Calculations on GdTiMoO6 (P212121) with r²SCAN+U yield a bulk modulus B of 175 GPa.
Calculations on BiAuO2 (P21/m) with r²SCAN yield a bulk modulus B of 62 GPa.
With rev-vdW-DF2, we obtain for WSiP3 (R-3m) a bulk modulus B of 64 GPa.
Calculations on AsSF (P2$_{1}$2$_{1}$2$_{1}$, No. 19) with r²SCAN+rVV10 yield a bulk modulus B of 17 GPa.